DFT results

crystal, symmetry, theory, result
F6Fr2LiTl, Fm-3m, DFT (r2SCAN), number of 6s electrons per thallium atom in filled states 0.7; band center ε_6s − E_VBM of occupied Tl states -4.35 eV; number of 6p electrons per thallium atom in filled states 0.6; band center ε_6p − E_VBM of occupied Tl states -2.59 eV; number of 2p electrons per fluorine atom in filled states 5.7; band center ε_2p − E_VBM of occupied F states -0.98 eV
CrHgIO6, P312, DFT (r2SCAN), number of 5d electrons per mercury atom in filled states 9.9; band center ε_5d − E_VBM of occupied Hg states -5.49 eV; number of 3d electrons per chromium atom in filled states 4.0; band center ε_3d − E_VBM of occupied Cr states -2.01 eV; number of 5p electrons per iodine atom in filled states 1.5; band center ε_5p − E_VBM of occupied I states -7.44 eV
C16H14CdO7, P-1, r²SCAN+rVV10, number of 4d electrons per cadmium atom in filled states 10; band center ε_4d − E_VBM of occupied Cd states -7.46 eV; number of 1s electrons per hydrogen atom in filled states 0.6; band center ε_1s − E_VBM of occupied H states -6.49 eV; number of 2p electrons per carbon atom in filled states 2.6; band center ε_2p − E_VBM of occupied C states -5.56 eV
Ca3CuGa3, C2/m, DFT (r2SCAN), number of 3d electrons per copper atom in filled states 9.7; occupied Cu 3d band centre relative to E_F -3.14 eV; number of 4s electrons per gallium atom in filled states 1.5; occupied Ga 4s band centre relative to E_F -6.03 eV; number of 4p electrons per gallium atom in filled states 2.9; occupied Ga 4p band centre relative to E_F -1.74 eV
BF3H2O, P2_1/c, r²SCAN+rVV10, number of 1s electrons per hydrogen atom in filled states 0.4; band center ε_1s − E_VBM of occupied H states -6.31 eV; number of 2p electrons per boron atom in filled states 0.8; band center ε_2p − E_VBM of occupied B states -4.39 eV; number of 2p electrons per oxygen atom in filled states 4.9; band center ε_2p − E_VBM of occupied O states -3.65 eV
Y2MnPt3Si4, P-4m2, DFT (r2SCAN), number of 3p electrons per silicon atom in filled states 3.0; occupied Si 3p band centre relative to E_F -4.08 eV
C9H14O3, P-1, r²SCAN+rVV10, number of 2p electrons per carbon atom in filled states 2.7; band center ε_2p − E_VBM of occupied C states -4.74 eV; number of 1s electrons per hydrogen atom in filled states 0.6; band center ε_1s − E_VBM of occupied H states -4.93 eV; number of 2p electrons per oxygen atom in filled states 4.6; band center ε_2p − E_VBM of occupied O states -3.64 eV
C2H2CdClN3, C2/c, r²SCAN+rVV10, number of 4d electrons per cadmium atom in filled states 10; band center ε_4d − E_VBM of occupied Cd states -6.46 eV; number of 2p electrons per carbon atom in filled states 2.8; band center ε_2p − E_VBM of occupied C states -4.36 eV; number of 2p electrons per nitrogen atom in filled states 3.4; band center ε_2p − E_VBM of occupied N states -3.85 eV